DFT results

crystal & symmetry & case & theory & result \\
\hline
NaLiTe & Pnma & - & G0W0@r2SCAN (with r2SCAN's spin-orbit coupling added) & calculated smallest direct gap from G0W0 with spin-orbit coupling 3.97 eV; smallest vertical gap minus band gap by single-shot GW including spin-orbit effects 0.00 eV \\
Zn3WO6 & R3 & - & DFT-HSE06 & static dielectric constant ε0 27 \\
YAlBr6 & R3 & - & DFT-r2SCAN & mean atomic volume 33 Å³/atom \\
Hf2Zr3NiBi3 & P63/mcm & - & DFT-r2SCAN & mean atomic volume 22 Å³/atom \\
CuHg2S2I & Cmc21 & - & r2SCAN+rVV10 & net magnetic moment μ 0.0 μB per atom \\
KSb & P212121 & temperature: 300 & Boltzmann equation in r2SCAN+rVV10 & mean κ_lat at T = 300 K obtained by solving the phonon Boltzmann equation with r2SCAN force constants 0.40 W/mK; minimum principal component of κph(300 K) from the BTE at the r²SCAN level 0.27 W/mK; anisotropy factor κ_lat(max)/κ_lat(min) at T = 300 K from the BTE with the r2SCAN meta-GGA 2.15 \\
Li5InB4 & P2/m & - & DFT-r2SCAN & minimum optical phonon frequency at q = 0 48 cm-1; ω_max(Γ) without LO-TO splitting 844 cm-1 \\
CaHg2B6O12 & C2 & - & DFT-HSE06 & net magnetic moment μ 0.0 μB per atom \\
NaZn2As2 & I4/mmm & - & rev-vdW-DF2 & crystallographic density Dx 4.85 g cm⁻³; density of states at the Fermi level 0.36 per eV per atom \\
CaZn & Cmcm & - & DFT-r2SCAN & lowest principal resistivity ρ_min at 300 K (phonon scattering only) 11.39 uOhm cm; ratio of the largest to the smallest principal resistivity 3.08; electrical resistivity due to phonon scattering at 77 K, calculated with Ziman's formula and the r2SCAN functional 3.45 uOhm cm; temperature coefficient of resistivity (TCR) due to electron-phonon scattering at 300 K, calculated with r2SCAN 0.35 % per K; Drude momentum relaxation time at T = 300 K calculated with r²SCAN 10.4 fs; ħω_p (r²SCAN) 5.15 eV \\
Pb2SeBr2 & Pnma & - & r2SCAN+rVV10 & static dielectric constant ε0 40 \\
Na3NbSe4 & C2 & - & r2SCAN+rVV10 & mean atomic volume 24 Å³/atom \\